crystal & theory & result \\
\hline
Pm$\bar{3}$m KMgF$_3$ (100)/F$\bar{4}$3m AlP (110), lattice match 2 & r2SCAN+rVV10 with HSE06 band edges & hole barrier from KMgF$_3$ into AlP -5.29 eV; electron barrier from AlP into KMgF$_3$ 2.24 eV \\
P6$_3$/mmc BN (0001)/Fd$\bar{3}$m Si (110), lattice match 3 & r2SCAN+rVV10 with HSE06 band edges & hole barrier from BN into Si -1.73 eV; electron barrier from Si into BN 2.67 eV \\